First-principles data

With DFT-r2SCAN, we obtain for the (B_C + Cl_C) complex in 4H-carborundum (4H polytype, charge +2, on the C site with 4 Si at 1.88 to 1.90 Å and the C site with 4 Si at 1.89 Å, atom: B with 4 Si at 1.85 to 1.94 Å, part of the defect) a Bader charge of B (ground state) of -2.60 e.
With DFT-r2SCAN, we obtain for an additional B atom in a-Ti35Si22N43 (in one cell, at the highest saddle of the easiest endless path, with nearby atoms Si 1.89, Si 2.00, Ti 2.08, Si 2.12 Å away) (remark: a learned potential made the glass) a Bader charge of B of -1.80 e, a rough partial volume of B of 7.0 Å³, a change in the cell's magnetic moment on adding B of -0.25 μB and a largest displacement of a host atom (one of Si) of 0.50 Å.
Calculations on interstitial B in Fe [Im-3m] (ferromagnetic, most stable site, B next to 6 Fe) with RPBE yield a Bader charge of B of -0.50 e, a Bader volume of B of 7.5 Å³, a magnetic moment of B of 0.16 μB and a change in total magnetic moment from the perfect crystal of -0.7 μB.
Calculations on B trapped at a vacancy of Si in MoSi2 [I4/mmm] (B next to 5 Si and 5 Mo) with DFT-r2SCAN yield a Bader charge of B of -0.55 e and a Bader volume of B of 10.6 Å³.
With DFT-r2SCAN, we obtain for W-site B in amorphous W50Si20N30 (mean value over the sites sampled) (remark: a learned potential made the glass) a Bader charge of B of 0.86 e, a Bader volume of B of 6.0 Å³, a magnetic moment of B of 0 μB and a distance from B to its nearest atom of 1.47 Å.
Calculations on interstitial B in TaN [P-62m] (another low site, B takes a site of N and pushes that atom out, B next to 5 Ta and 1 N, host N displaced off the lattice sites, 0.06 Å from the nearest ideal N site) with DFT-r2SCAN yield a Bader charge of B of -1.26 e and a Bader volume of B of 10.4 Å³.
With DFT-r2SCAN, we obtain for the (B_Si + Hf_Si) complex in beta-trisilicon tetranitride [No. 176] (charge -1, atom: B with 4 N at 1.52 to 1.77 Å, part of the defect) a Bader charge of B (ground state) of 2.23 e.
With r2SCAN on r2SCAN+rVV10 geometries, we obtain for a B atom (in B2H5; bonded to 4 H and B) of the adsorbed product of the step B2H6 → H* + B2H5* (B2H6 dissociates at its B-H bond) on bare (110)-oriented molybdenum surface (areal coverage of 0.89 per square nanometer) (remark: the product may have lower forms) a Bader charge of B (ground state) of 1.77 e, a Bader charge of B (with the core hole, counting its charge) of -0.26 e and an adsorbate's gain of Bader electrons with the core hole (which overstates the charge transfer) of 0.81.
With DFT-r2SCAN, we obtain for the (Al_B + N_B) complex in h-boron nitride (0 charge state, lattice parameters fixed at experimental values) a Bader charge of B (one atom 3.8 Å from the defect's centre) of 2.22 e and a Bader charge of B (one atom 4.0 Å from the defect's centre) of 2.21 e.